titanium nitride (Ti4N5) in Cmcm | PBEsol | net spin moment: 0.00 Bohr magnetons per atom
Ta5NbIr4Pt2Al4Sb2 in C2 | r2SCAN | net spin moment: 0.00 Bohr magnetons per atom
KErSi2O6 in C2/c | r2SCAN (remark: 4f moments left out) | net spin moment: 0.00 Bohr magnetons per atom
Zr3Os2Hg2 in I4/mmm | r2SCAN | net spin moment: 0.00 Bohr magnetons per atom
La-Cu-In compound La2Cu2In in P4/mbm | r2SCAN | net spin moment: 0.00 Bohr magnetons per atom
Hf2Ga5La2Ca4Si4BO28 in C2 | HSE06 | net spin moment: 0.00 Bohr magnetons per atom
Ca-Pd-Ag compound Ca3Pd12Ag in Im-3m | r2SCAN | net spin moment: 0.00 Bohr magnetons per atom
UCoSrBaO6 in P2_1 | r²SCAN+U | net spin moment: 0.00 Bohr magnetons per atom